Computed values

RPBE//rev-vdW-DF2 run on reaction Ru(tmm)(CO)3* → Ru(tmm)(CO)2* + CO* on Al-terminated RuAl(100) precovered with 5.0 C2H5 per nm², 1.61 nm² cell, tmm: trimethylenemethane (remark: DFT didn't follow the whole path; it binds differently on the clean surface) finished: transition-state energy relative to that on the clean surface, both referenced to the gas phase = 4.21 eV
rev-vdW-DF2 run on pristine Ru(0001), band of the rock of CH2 bonded to C and two Ru (mixed with the twist of CH2 bonded to C and two Ru; wag of CH2 bonded to C and two Ru; the 2nd highest in wavenumber of 3 such; one mode per cell) at the reacting site after the step Et* → CH2=CH2* + H* (earlier: Et is adsorbed alone), 1.0 nm² supercell (remark: such values missed their lab check in r2SCAN+rVV10; the product may have lower forms) finished: harmonic vibrational frequency = 758 cm-1